With MACE-MPA-0 (machine-learned potential), we obtain for Sc4STe5 [#12] a bulk modulus of 30 GPa.

With rVV10, we obtain for C8H10ClNO [#2] a bulk modulus of 18 GPa.

Calculations on HfSnS2Se2 [#164] with PET-OMat-S+D3(BJ) (machine-learned potential) yield a bulk modulus of 35 GPa.

Calculations on TiGeSe [#129] with GGA-PBEsol yield a bulk modulus of 118 GPa.

Calculations on NiCu2Sn4 [#166] with MACE-MPA-0 (machine-learned potential) yield a bulk modulus of 71 GPa.

With WC, we obtain for Cr3Au [Pm-3n] a bulk modulus of 264 GPa.

Calculations on MgB2SiN4 [I-42m] with SevenNet-0 (machine-learned potential) yield a bulk modulus of 274 GPa.

Calculations on TiMo15 [#221] with r2SCAN meta-GGA yield a bulk modulus of 264 GPa.

With r2SCAN meta-GGA, we obtain for BaRhO6Br [#149] a bulk modulus of 102 GPa.

With r2SCAN meta-GGA, we obtain for TaCo2Al5 [#139] (at 6 GPa) a bulk modulus of 186 GPa.

Calculations on Pb2SeBr2 [#166] with rev-vdW-DF2 yield a bulk modulus of 22 GPa.

With MACE-MPA-0 (machine-learned potential), we obtain for Ge4Te3Se [#221] a bulk modulus of 52 GPa.